Boltzmann equation in PET-MAD, on a structure that the potential relaxed and DFT didn't gives Ti3NiC (Cmcm) (temperature: 300) a MLIP-BTE average phonon linewidth normalized by frequency at 300 K of 0.63 %, a coherence fraction κC/κL at 300 K (MLIP, BTE) of 1.15 %, a proportion of heat-carrying phonon scattering due to 4-phonon interactions at 300 K (Peierls-Boltzmann equation, machine-learning force field) of 4.1 % and a Λ50 at 300 K (phonon BTE, MLIP) of 32.4 nm. Boltzmann equation in PET-MAD, on a structure that the potential relaxed and DFT didn't predicts that tetragonal MgPd8 (I4/mmm) (temperature: 300) has a MLIP-BTE average phonon linewidth normalized by frequency at 300 K of 2.07 %, a proportion of heat-carrying phonon scattering due to 4-phonon interactions at 300 K (Peierls-Boltzmann equation, machine-learning force field) of 8.7 % and a Λ50 at 300 K (phonon BTE, MLIP) of 8.9 nm.